DFT results

ZrGaSe (space group P4/nmm, No. 129), neutral Ga self-interstitial, 24-atom cell, chemical potentials of the pure elements; PET-MAD-S 1.6 (machine-learned potential); defect formation energy 1.39 eV
La3SnO2 (space group I4/mmm, No. 139), neutral La self-interstitial, 30-atom cell, chemical potentials of the pure elements; PET-OMat-S (machine-learned potential); defect formation energy 3.21 eV
GaSb (space group R-3m), neutral Ga-on-Sb antisite, 28-atom cell, Ga-rich; r²SCAN+D3(BJ)-ATM; defect formation energy 0.79 eV
Ti4CoAg (space group P4/mmm, No. 123), neutral Ag-site vacancy, 24-atom cell, chemical potentials of the pure elements; MACE-MPA-0 (machine-learned potential); defect formation energy 1.55 eV